Calculated properties

According to DFT-PBEsol, a (110)-oriented Y₂ZnIn surface (P4/mmm) (film 10.1 angstroms in thickness) has a density of states within about 0.2 eV of the Fermi level of 0.997 states/eV per atom.
At the SG4 level, the (110) surface of α-ZrSi (Pnma) (5.0 Å film) shows a density of states within about 0.2 eV of the Fermi level of 0.549 states/eV per atom.
At the DFT-HSE06 level, a (001)-oriented HfTi₅In₆ surface (Immm) (film 19.0 angstroms in thickness) shows a density of states within about 0.2 eV of the Fermi level of 0.629 states/eV per atom.
At the DFT-r2SCAN level, the (110) surface of WPt3Cu2 (P4/mmm) (5.9 Å film) shows a density of states within about 0.2 eV of the Fermi level of 0.675 states/eV per atom.